First-principles data

monoclinic C₂H₃AuClN [P2₁/m]; rev-vdW-DF2; median energy of the optical transitions 7.707 eV